Q: What does r²SCAN on HSE06 geometries give for a pair made of Be replacing Si and P replacing C in 4H-silicon carbide (4H polytype, charge 0, spin 1/2, on the hexagonal site of Si and the quasi-cubic site of C, about C1 symmetry, nucleus: C with 4 Si at 1.88 to 1.90 Å, 5.97 Å from the atom with the most spin)?
A: The integrated spin magnetization in the atom's Voronoi volume is 0.043 electrons.

Q: What does r²SCAN on HSE06 geometries give for a pair made of a substitutional S atom and H at an interstitial site in silicon (charge 0, spin 1/2, about C3v symmetry, nucleus: Si with 4 Si at 2.35 to 2.37 Å, 3.81 Å from the atom with the most spin, mean of 6 alike) (remark: the cell is far too small for this state)?
A: The integrated spin magnetization in the atom's Voronoi volume is 0.015 electrons.

Q: What does DD-PBE0 on HSE06 geometries give for a substitutional Mn atom in germanium (at the measured lattice, charge -1, spin 2, about Cs symmetry, nucleus: Ge with 3 Ge at 2.43 to 2.45 Å and 1 Mn at 2.50 Å, 2.5 Å from the atom with the most spin)?
A: The integrated spin magnetization in the atom's Voronoi volume is -0.121 electrons.

Q: What does HSE06 give for F on O's site next to Nb on Hf's site in monoclinic HfO2 (space group P21/c) (charge 0, spin 1, on the O site with 3 Hf at a mean 2.08 Å, about C1 symmetry, nucleus: Hf with 7 O at 2.04 to 2.26 Å, 3.33 Å from the atom with the most spin)?
A: The integrated spin magnetization in the atom's Voronoi volume is 0.009 electrons and the Nd↑ − Nd↓ in the atom's PAW sphere is 0.007 electrons.

Task: estimate the PBEsol on HSE06 geometries result for Ag replacing Ti in antiferrodistortive strontium titanate (charge -1, spin 1, about C1 symmetry, nucleus: Ag with 6 O at 2.07 to 2.09 Å, part of the defect and with the most spin) (remark: some of the distortion may be the host's own).
Answer: integrated spin magnetization in the atom's Voronoi volume 0.763 electrons

Task: estimate the HSE06 result for a pair made of C replacing O and Hf replacing Zr in monoclinic zirconia (charge +3, spin 1/2, on the O site with 3 Zr at a mean 2.09 Å, about C1 symmetry, nucleus: Hf with 6 O at 2.03 to 2.30 Å and 1 C at 2.46 Å, part of the defect, 2.46 Å from the atom with the most spin).
Answer: integrated spin magnetization in the atom's Voronoi volume 0.050 electrons, Ns↑ − Ns↓ in the atom's PAW sphere 0.002 electrons, PAW-sphere p spin population of the atom 0.004 electrons and Nd↑ − Nd↓ in the atom's PAW sphere 0.037 electrons

Q: What does PBEsol on HSE06 geometries give for W replacing Si in zinc-blende Si₀.₅Ge₀.₅ (space group F4̄3m) (an ordered alloy, charge 0, spin 1, about Td symmetry, nucleus: W with 4 Ge at 2.48 to 2.49 Å, part of the defect and with the most spin)?
A: The integrated spin magnetization in the atom's Voronoi volume is 1.520 electrons.

Task: estimate the r²SCAN on HSE06 geometries result for Ta replacing Hf in ordered Hf₀.₅Zr₀.₅O₂ (space group Pc) (polar orthorhombic phase, Hf and Zr in alternate (001) planes, charge 0, spin 1/2, about C1 symmetry, nucleus: Ta with 7 O at 2.03 to 2.27 Å, part of the defect and with the most spin).
Answer: integrated spin magnetization in the atom's Voronoi volume 0.649 electrons

Q: What does DD-PBE0 on HSE06 geometries give for N on As's site next to Sn on Ga's site in zinc-blende GaAs (space group F-43m) (charge 0, spin 1/2, about C3v symmetry, nucleus: Sn with 1 N at 2.37 Å and 3 As at 2.67 to 2.68 Å, part of the defect, 2.37 Å from the atom with the most spin) (remark: a mean over unlike nuclei or directions)?
A: The integrated spin magnetization in the atom's Voronoi volume is 0.179 electrons.

Task: estimate the DD-PBE0 on HSE06 geometries result for a pair made of Sr replacing La and Y replacing La in hexagonal lanthanum oxide (charge 0, spin 1/2, about C1 symmetry, nucleus: La with 7 O at 2.32 to 2.79 Å, 4.77 Å from the atom with the most spin) (remark: a lower, rearranged state exists).
Answer: integrated spin magnetization in the atom's Voronoi volume 0.002 electrons

Q: What does r²SCAN on HSE06 geometries give for Hf replacing Ga in gallium phosphide (charge 0, spin 1/2, about D2 symmetry, nucleus: P with 4 Ga at 2.35 to 2.36 Å, 5.97 Å from the atom with the most spin, mean of 4 alike)?
A: The integrated spin magnetization in the atom's Voronoi volume is 0.002 electrons.

Q: What does DD-PBE0 on HSE06 geometries give for a pair made of Mn replacing Ga and P replacing N in gallium nitride (charge +2, spin 1, about C3v symmetry, nucleus: P with 1 Mn at 2.16 Å and 3 Ga at 2.27 Å, part of the defect, 2.16 Å from the atom with the most spin)?
A: The integrated spin magnetization in the atom's Voronoi volume is -0.090 electrons.

Q: What does r²SCAN on HSE06 geometries give for a pair made of Mg replacing Al and an Al vacancy defect in aluminum nitride (charge -1, spin 3/2, about Cs symmetry, nucleus: Mg with 4 N at 2.00 to 2.03 Å, part of the defect, 2.02 Å from the atom with the most spin)?
A: The integrated spin magnetization in the atom's Voronoi volume is 0.002 electrons.

Q: What does PBEsol on HSE06 geometries give for W replacing Sn in tetragonal rutile tin dioxide (charge +1, spin 1/2, about D2h symmetry, nucleus: Sn with 6 O at 2.05 to 2.10 Å, 3.22 Å from the atom with the most spin, mean of 2 alike) (remark: sensitive to the k-mesh)?
A: The integrated spin magnetization in the atom's Voronoi volume is 0.033 electrons.

Q: What does DD-PBE0 on HSE06 geometries give for a pair made of C replacing N and a Si-on-N antisite defect in beta-silicon nitride (space group P6₃/m) (charge -1, spin 1/2, on the N site with 3 Si at a mean 1.73 Å and the N site with 3 Si at a mean 1.73 Å, about C1 symmetry, nucleus: Si with 3 N at 1.73 to 1.76 Å and 1 Si at 2.11 Å, with the most spin) (remark: this charge is never the stable one)?
A: The integrated spin magnetization in the atom's Voronoi volume is 0.201 electrons.

Task: estimate the r²SCAN on HSE06 geometries result for a pair made of C replacing Al and Zn replacing Al in α-alumina (charge +2, spin 1, about C1 symmetry, nucleus: C with 3 O at 1.28 to 1.30 Å, part of the defect, 2.81 Å from the atom with the most spin).
Answer: integrated spin magnetization in the atom's Voronoi volume 0.000 electrons

Task: estimate the r²SCAN on HSE06 geometries result for a pair made of Ge replacing Ga and N replacing O in beta-gallium oxide (space group C2/m) (charge +1, spin 1/2, on the Ga site with 4 O at a mean 1.84 Å and the O site with 3 Ga at a mean 1.87 Å, about C1 symmetry, nucleus: Ga with 4 O at 1.83 to 1.86 Å, 3.42 Å from the atom with the most spin).
Answer: integrated spin magnetization in the atom's Voronoi volume -0.001 electrons

Task: estimate the r²SCAN on HSE06 geometries result for Al replacing Y in cubic yttrium oxide (space group Ia3̄) (charge +2, spin 1, on the Y site with 6 O at a mean 2.28 Å, about C2 symmetry, nucleus: Y with 6 O at 2.24 to 2.37 Å, 4.96 Å from the atom with the most spin, mean of 2 alike).
Answer: integrated spin magnetization in the atom's Voronoi volume 0.002 electrons